DFT results

N2 O6 Pd1, V_N^0 defect in a sheet, 36-atom cell
functional: r²SCAN
remark: doubtful
conduction band minimum below the vacuum level: 6.01 eV

O6 Sn1 Ta2 (space group C2/m), (110) slab, 10.6 Å film
functional: GGA-PBEsol
conduction band minimum below the vacuum level: 4.47 eV

As1 Ca1 Mg2 Sb1 (space group P3m1), (11-20) slab, 11.2 Å film
functional: LDA
conduction band minimum below the vacuum level: 3.72 eV

Bi1 Cu1 S3 Sr1 (space group P21/m), (010) slab, 7.9 Å film
functional: PBEsol+D3(BJ)
conduction band minimum below the vacuum level: 3.16 eV

Cl3 Rb1 Sr1 (space group Pnma), (001) slab, 7.6 Å film
functional: r²SCAN+SOC
conduction band minimum below the vacuum level: 1.68 eV

S2 Zr1 (space group R-3m), free-standing 2D crystal, 3 layers
functional: HISS
conduction band minimum below the vacuum level: 5.26 eV

CdTe (space group Pnma), (001) surface, 11.5 Å film
functional: HSE
conduction band minimum below the vacuum level: 3.82 eV
measured: CdTe (F-43m): electron affinity 4.4 eV (approximate value)

At1 O1 Tl3 (space group P63/mmc), (11-20) slab, 10.8 Å film
functional: EV93
conduction band minimum below the vacuum level: 2.56 eV